Simulation summary

[WC] VRh8 in #139: mean density of states in a window of roughly ±0.2 eV centred on E_F = 1.114 states/eV per atom
[r2SCAN] cubic tin monotelluride, tantalum atom occupying a tin lattice site, substitution level 1/16: M_tot per cell = 3 μB, largest single-site spin moment (m_max) = 1.924 μB
[r2SCAN+D3(BJ)] Pd3AgCu2 in #123, neutral missing palladium atom (8-fold site), 24-atom cell, chemical potentials of the pure elements: energy of formation = 1.46 eV
[r2SCAN] Mo2Al in #164: volume per atom = 15.3 Å³/atom
[evGW@r2SCAN] MgTl2SiTe4 in I-42m, neutral Te vacancy, 32-atom cell: calculated maximum bandgap in the neighbourhood of the Fermi energy = 1.282 eV, calculated energy separation between the highest filled and lowest empty states = 1.282 eV
[PBEsol] Mg2Pd2Ga3 in C2/m (remark: without LO-TO splitting): top zone-centre optical mode = 270 1/cm
[PBEsol] RuCo2Ni2Al5 in #8, silver atom occupying a cobalt lattice site (14-fold site), substitution level 1/6: a-axis lattice constant = 7.098 angstrom, cell length b = 4.093 angstrom, lattice parameter c = 8.696 angstrom, avg. dopant–NN distance (14 neighbors) = 2.732 angstrom, change in cell volume per atom = 2.288 %
[MACE-MPA-0 (machine-learned potential)] NbS2, Bi substituting for Nb in a sheet, 1 in 12 (remark: doubtful): energy of substitution = 3.36 eV
[HSE03] ZrV6Sn4 in #12, neutral nitrogen at an interstitial site, 33 atoms/cell: mean density of states in a window of roughly ±0.4 eV centred on E_F = 0.459 states/eV per atom
[N12-SX] ordered Ga0.5Al0.5Se0.5S0.5 in #156: calculated band-gap energy = 2.31 eV
[r2SCAN] Ta5Mo2 in #166, zirconium atom occupying a tantalum lattice site (next to 4 Mo and 10 Ta), x_Zr = 5%: a-axis lattice constant = 4.637 angstrom, lattice parameter c = 19.62 angstrom, avg. dopant–NN distance (14 neighbors) = 3.039 angstrom, change in cell volume per atom = 0.885 %
[HISS] Sc4PSe2S in #10, neutral sulfur interstitial, 32 atoms/cell: mean density of states in a window of roughly ±0.4 eV centred on E_F = 0.311 states/eV per atom
[SCAN+rVV10] ordered Mg0.5Zn0.5Ni2 in #216, neutral boron at an interstitial site, 24-atom cell, chemical potentials of the pure elements (remark: doubtful: it includes the strain energy of another functional's geometry): energy of formation = 0.69 eV
[r2SCAN] Sc4Ag2LiMg in #38: volume per atom = 20.8 Å³/atom
[r2SCAN] ZnGaBi in #216, neutral nitrogen at an interstitial site, 24-atom cell, chemical potentials of the pure elements (remark: doubtful): energy of formation = 1.09 eV
[HSE03] Pd4Bi3 in I4/mmm: mean density of states in a window of roughly ±0.2 eV centred on E_F = 0.277 states/eV per atom
[r2SCAN+SOC] Hf2Zr2WC5 in #160: mean density of states in a window of roughly ±0.4 eV centred on E_F = 0.205 states/eV per atom
[PBEsol] TiCoSi4 in #166, (11-20) surface, 9.0-Å-thick slab: vacuum work function = 4.51 eV
[HSE03] SrRuRhP2 in #119, (100) surface, 5.9-Å-thick slab: calculated band-gap energy = 0.00 eV
[PBEsol] TaPt8 in I4/mmm: compression modulus = 287 GPa
[HLE17] PdCu2Se4 in #74, neutral selenium on the palladium site, 28 atoms/cell: mean density of states in a window of roughly ±0.4 eV centred on E_F = 0.678 states/eV per atom
[PBEsol] CoCuIn2 in #123, gold atom occupying a copper lattice site, substitution level 1/8: energy of substitution = -0.19 eV
[HISS] ordered MnCo4Al0.5In2.5 in #10 (remark: doubtful: it includes the strain energy of another functional's geometry): alloy formation enthalpy from the R-3m parent compounds MnCo4In3 and MnCo4Al3 = 6.545 meV atom⁻¹
[r2SCAN] CaHfV2O8 in #119, (100) surface, 3.5-Å-thick slab: E_vac − E_VBM = 7.41 eV
[PBEsol] orthorhombic CZSiS, arsenic atom occupying a sulfur lattice site (site 1 of 3), substitution level 1/16 (remark: doubtful: the moment doesn't fit the electron count, so bands are partly filled on this k-mesh): M_tot per cell = 0.777 μB, largest single-site spin moment (m_max) = 0.128 μB
[r2SCAN+rVV10] Sn4AsTe7 in #164, sulfur atom occupying a tellurium lattice site (site 4 of 4), substitution level 1/21: a-axis lattice constant = 4.199 angstrom, lattice parameter c = 24.15 angstrom, avg. dopant–NN distance (6 neighbors) = 2.995 angstrom, change in cell volume per atom = -1.007 %
[HSE06] wurtzite-stannite Cu2CdGeS4 in Pmn21, As substituting for S (site 2 of 3), 1 in 16 (remark: doubtful: it includes the strain energy of another functional's geometry): energy of substitution = 1.98 eV
[r2SCAN] beta-niobium subcarbide, (10-10) surface, 20.2-Å-thick slab: calculated band-gap energy = 0.00 eV [measured: bulk NbC0.5 (alloy, orthorhombic): band gap 0 eV (a metal, no gap)]
[PBEsol] CaHOF in #31, (100) surface, 7.0-Å-thick slab: specific surface energy = 0.75 J/m^2
[HSE06] TaW4MoN6 in #156, neutral missing tantalum atom, 48 atoms/cell: mean density of states in a window of roughly ±0.4 eV centred on E_F = 0.464 states/eV per atom
[r2SCAN] Co11Pd3Ni2 in #6: mean density of states in a window of roughly ±0.4 eV centred on E_F = 0.807 states/eV per atom, DOS spin polarization near E_F = -68.35 %, largest single-site spin moment (m_max) = 2.091 μB
[LDA+U] orthorhombic CuGeO3 in Pmma, sheet, 2 layers (remark: not the ground state): electron affinity χ = 6.27 eV